compound, symmetry, case, functional, result
orthorhombic V4NiPd, "Cmmm, no. 65", -3% (001) biaxial strain, SevenNet-l3i5 (machine-learned potential), "energy relative to the unstrained cell 8.607 meV/atom; mean in-plane stress, positive in tension -3.103 GPa"
tetragonal ZnNiP, "P4/nmm, no. 129", -, r²SCAN, "density of states within about 0.2 eV of the Fermi level 0.391 states/eV per atom; Drude plasma energy (mean over directions) 4.945 eV; Drude plasma energy (in the basal plane) 5.370 eV; Drude plasma energy (along c) 3.959 eV; resistivity times mean free path, ρλ (mean over directions) 11.47 10⁻¹⁶ Ω m²; resistivity times mean free path, ρλ (in the basal plane) 9.842 10⁻¹⁶ Ω m²"
Li5VO5, C2/m, -, r²SCAN, formation energy -2.29 eV per atom
Nb2Pd3Pt3, C222, -, HSE06, density of states within about 0.4 eV of the Fermi level 0.360 states/eV per atom; shear modulus (Hill average) 102.9 GPa; Young's modulus (Hill average) 271.4 GPa; highest zone-centre vibration of the computed cell 219.2 cm⁻¹; energy of mixing from NbPd3 and NbPt3 in the I4/mmm structure -11.61 meV/atom; Poisson's ratio (Hill average) 0.319
AuPO4, C2/c, -, r²SCAN, volume 14.2 Å³ per atom
orthorhombic HfPb2GeO8, "Imm2, no. 44", -, LAK, hole mass (harmonic mean over directions) 1.701 m_e
HfTeHBr, R3m, -, r²SCAN+D3(BJ)-ATM+SOC, formation energy -1.11 eV per atom
RbScTe2, R-3m, +1% uniaxial strain along [1-100], DD-RSH-CAM+SOC, calculated band gap 1.70 eV
trigonal Hf2ZrSe2Te4, "P3m1, no. 156", -0.8% [11-20] uniaxial strain, r²SCAN+D3(BJ), mean transverse strain 0.154 %
tetragonal TaNbCo4Al6, "I4/mmm, no. 139", at the lattice parameters of TaNbRh4Al6, GGA-PBEsol, density of states within about 0.4 eV of the Fermi level 0.573 states/eV per atom; spin polarisation near the Fermi level 7.06 %; largest spin moment on one atom 0.186 μB
ScMoN3, Ama2, on the lattice of YMoN3, HSE06, calculated band gap 1.53 eV
monoclinic VCu, "P2_1/m, no. 11", -, vdW-DF, calculated band gap 0.00 eV